Formula  Symmetry  System  Functional  Remark  Atomic spin population (Voronoi partitioning) [electrons]
diamond cubic elemental silicon  -  Ti_Si center, charge -1, spin 1/2, about D2d symmetry, nucleus: Si with 4 Si at 2.35 to 2.36 Å, 7.71 Å from the atom with the most spin, mean of 4 alike  PBEsol on HSE06 geometries  sensitive to the k-mesh  0.000
4H-carborundum  P6_3mc, #186  Vac_Si-C_Si complex, 4H polytype, charge -1, spin 3/2, on the hexagonal site of Si and the quasi-cubic site of Si, about Cs symmetry, nucleus: Si with 4 C at 1.84 to 1.93 Å, 3.52 Å from the atom with the most spin, mean of 2 alike  PBEsol on HSE06 geometries  -  0.017